Computed values

According to DD-RSH-CAM, W_{Ti} in cubic strontium titanate (remark: a further charge may be stable) has a highest stable charge of 2 e and a lowest stable charge of 0.00 e.

According to LAK + Landauer transport, the Cu(111) (A1)/Ru(0001) (A3) interphase boundary containing 6.8 N atoms nm⁻² (bottom-to-top order, 13:12 surface-cell match, maximum strain 1.4%, 16° twist between close-packed rows of successive crystals) (remark: the same calculation in r2SCAN missed its lab check on sharp joins of pure metals; an idealized interface) has a specific resistance of 1.16 fΩ m², a mean electron reflection probability (incident from the lower Cu) of 52.5 %, a mean electron reflection probability (incident from the upper Ru) of 69.6 % and a Landauer conductance per area of 0.5282 ×10¹⁵ S/m².

According to LDA on r2SCAN+rVV10 geometries, a vacuum-separated ZrO2 (100) slab containing 6 cation planes and constructed from the non-centrosymmetric orthorhombic structure (space group Pca2_1) (polar axis c, 1×2 cell, bare, doped with 1 La for Zr and 1 interstitial H per 51 Å² cell, dopants in the second cation layer) (remark: the same calculation in r2SCAN+rVV10 missed its lab check; includes a move of the H to the surface) has a segregation energy from the film's middle (negative if favorable) of -0.887 eV per La.

According to r2SCAN+rVV10, initially clean MgO(100) with 5.7 nm⁻² of O replaced, each by 2 F (A = 1.41 nm² per surface cell) (remark: a rebuilt layer, which a real surface needn't reach) has a highest occupied level of the slab's upper half (relative to vacuum) of -5.65 eV and a lowest unoccupied level of the slab's upper half (relative to vacuum) of -1.15 eV.